Computed values

When Si (Fd-3m) substitutionally doped with 1.5×10²¹ cm⁻³ Mn (3.12 at.%) (without spin-orbit coupling, periodic arrangement of neutral dopant atoms, undoped bulk r2SCAN cell dimensions) is calculated with HSE06 on r2SCAN geometries (remark: not checked against measurements; its carriers are neither clearly free nor bound; the valence band edge is ill-defined), the average position of the lowest minority-spin Mn d state in the conduction band above E_VBM is 2.19 eV, the lowest minority-spin conduction-band Mn d level, bottom relative to E_VBM is 1.81 eV, the lowest minority-spin Mn d CB resonance, upper edge above Ev is 2.31 eV, the filling of the lowest minority-spin manganese d level in the conduction band is 0.0 % and the fraction on Mn of the lowest Mn d level in the minority-spin conduction band is 52 %.